First-principles data

amorphous InGaZnO4, Zn atom (bonded to 4 O; 3.60 Å from the defect) at an O vacancy (charge 0; the missing O was bonded to 1 Ga and 2 Zn; nearest metals Ga at 1.5 Å, Zn at 1.5 Å, Zn at 2.2 Å, Ga at 3.2 Å and Ga at 3.6 Å)
functional: r2SCAN
remark: such values missed their lab check; a learned potential made the glass
quadrupole coupling C_Q of ⁶⁷Zn: 14.4 MHz
field-gradient asymmetry η: 0.44